Compound & Space group & System & Method & Remark & Result \\
\hline
ruthenium monoaluminide & Pm-3m & N atom adsorption on the (110) surface, unreconstructed vicinal (5 4 -1) surface, steps along [1-11], terrace width 10.9 Å, one N per 10.3 Å of step length, N at a mid-terrace site coordinated to 2 terrace Ru & PBEsol & not checked against measurements & energy relative to its best terrace site 0.03 eV \\
intermediate in the gas-phase formation of Ti(C2H5)(CH3)Cl2 and Al(C2H5)2Cl from Ti(CH3)Cl3 and Al(C2H5)3 via ligand exchange & - & singlet state, old and new bonds both present & ωB97X-D3(BJ) & - & Ti-Cl distance (bond that the reaction breaks) 2.55 Å; Ti-Cl Mayer bond order (bond that the reaction breaks) 0.52; Al-C distance (bond that the reaction breaks) 2.03 Å; Al-C Mayer bond order (bond that the reaction breaks) 0.65; Ti-C distance (bond that the reaction forms) 2.43 Å; Ti-C Mayer bond order (bond that the reaction forms) 0.49 \\
one Ga atom inserted into a silicon-rich a-SiN:H network containing 13% hydrogen & - & in charge state +1, mean value across supercells & r²SCAN+rVV10 on r²SCAN geometries & not checked against measurements; the glass is a bond-switching model & barrier to migrate 10 Å from its lowest site 1.87 eV \\
the first intermediate in the aqueous cleavage of the B-O bond of BF2-OSi(OH)3 (a cluster model of borosilicate glass) by two HF & - & 3 further explicit waters, etchant at 1 mol/L, its parts already together, associative path; at this point: adduct & ωB97M-V/SMD//B3LYP-D4 & - & B-O Wiberg bond order (bond to the leaving group) 0.79; intrinsic atomic orbital charge on the central B 1.06 e; intrinsic atomic orbital charge on the leaving O -0.92 e \\
diamond cubic elemental silicon & Fd-3m & Se_Si–Ge_Si, net spin moment: 1 μB for charge +1, 0 μB for charge 0 & HISS & such values missed their lab check & relaxation energy (charge +1, from the geometry of charge 0) 0.02 eV; Huang Rhys factor (charge +1, from the geometry of charge 0) 0.53; effective phonon energy (charge +1, along the +1/0 configuration coordinate) 36 meV; relaxation energy (charge 0, from the geometry of charge +1) 0.02 eV; Huang Rhys factor (charge 0, from the geometry of charge +1) 0.52; effective phonon energy (charge 0, along the +1/0 configuration coordinate) 36 meV \\
Hf substituting for Ga near the a-HfO2/a-InGa3Zn2O8 interface & - & 2.8 Å into the amorphous InGa3Zn2O8 from interface 1, at a site bonded to 4 O, Fermi level at the VBM of amorphous InGa3Zn2O8, against hcp Hf and α-Ga & HSE06 & one site in one model; includes a wider rearrangement of the stack; not converged with the cell's size; a hybrid's energy for a metal is a doubtful reference; not checked against measurements & formation energy (charge +1) -6.64 eV \\
titanium disilicide & Fddd & point defect Ca_Ti, chemical-potential range limited by precipitation of the pure elements or by vacancies forming spontaneously, without other compounds as competing phases & r2SCAN & not checked against measurements & solution energy (Ti-rich, Ca from bulk Ca) 3.76 eV; solution energy (Si-rich, Ca from bulk Ca) 2.17 eV \\
OH-terminated amorphous InGaZnO4 (6.9 OH nm⁻²) & - & band of the O-H stretch of OH bonded to Ga and In (one mode per cell) at the reacting site after the step O-H* + O-SiH2(NEt2)* → (O)2SiH2* + HNEt2 (earlier: SiH2(NEt2)2 binds at O-H and loses NEt2 as HNEt2), 1.2 nm² surface cell & rev-vdW-DF2 & such values missed their lab check in r2SCAN+rVV10; one small patch, and a learned potential made the glass; the product may have lower forms & harmonic wavenumber 3635 cm-1 \\
Zr-doped Sr4Ti3O10 (Ruddlesden-Popper phase, 2 Ti replaced per 2 formula units) & - & lowest-energy arrangement found, stress-free, space group P21/c, axes of the ideal Ruddlesden-Popper cell with a ≤ b & PBEsol & not checked against measurements; the Ruddlesden-Popper cell can't hold tilts that may lower it & lattice constant a 3.949 Å; lattice constant b 3.949 Å; lattice constant c 28.431 Å; volume per formula unit 221.73 Å³; mean bond angle at the anions that join octahedra 167.1 degrees; largest deviation of a cell angle from 90° 0.1 degrees \\
Al(C2H5)3 adsorbed on the mixed aluminum/iridium-terminated (110) face of IrAl already covered with 3.9 C2H5 species per square nanometer & - & supercell area of 1.02 nm² & rev-vdW-DF2 & an adsorbed state may be short-lived; it may split as it lands & shortest bond from adsorbate Al to surface Ir 2.70 Å; longest Al-C bond length within the adsorbate 2.05 Å; longest C-C bond length within the adsorbate 1.54 Å; C-H bond length within the adsorbate 1.16 Å \\
amorphous oxide of In and Zn in the atomic ratio 1:2 & - & O atom (neighbours Zn at 1.97 Å (which has 4 O), In at 2.07 Å (5 O), Zn at 2.10 Å (5 O), Zn at 2.41 Å (4 O); 2.37 Å from the defect) at an O vacancy (charge +2; the missing O was bonded to 2 In and 2 Zn; nearest metals Zn at 2.3 Å, Zn at 2.3 Å, In at 2.7 Å, In at 3.0 Å and Zn at 3.0 Å) & r2SCAN & not checked against measurements; a learned potential made the glass; without the cell's charged background, about 0.2 eV higher per unit of positive charge; with the core hole its sign may differ & initial-state O 1s binding-energy shift (relative to its element's mean in the defect-free film) 0.44 eV; initial-state O 1s binding-energy shift (relative to the same atom without the defect) 0.75 eV \\
CO on Al-terminated ZrAl3(110) with the ZrAl₃-type (D0₂₃) structure & - & - & detailed balance with unit sticking on RPBE//rev-vdW-DF2 & the same calculation in rev-vdW-DF2 missed its lab check on binding energies & log10 of the desorption rate constant in s⁻¹ (200 °C) 9.3; log10 of the desorption rate constant in s⁻¹ (300 °C) 10.3; log10 of the desorption rate constant in s⁻¹ (400 °C) 11.1 \\